Q: What does PW91 give for In₂CTe in No. 160 ((0001) plane strained biaxially by +1.5%)?
A: The density of electronic states g(E) within roughly 0.2 eV on either side of the Fermi level is 0.016 states/eV per atom.

Q: What does DFT-PBEsol give for AuPbO2 in P63/mmc?
A: The density of electronic states g(E) within roughly 0.2 eV on either side of the Fermi level is 0.361 states/eV per atom.

Q: What does PW91 give for PtCuGe₂ in No. 58?
A: The density of electronic states g(E) within roughly 0.2 eV on either side of the Fermi level is 0.345 states/eV per atom.

Task: estimate the DFT-PBEsol result for HfSe2 in Fm-3m.
Answer: density of electronic states g(E) within roughly 0.2 eV on either side of the Fermi level 0.286 states/eV per atom and ⟨v_F⟩ 5.534 10⁵ m/s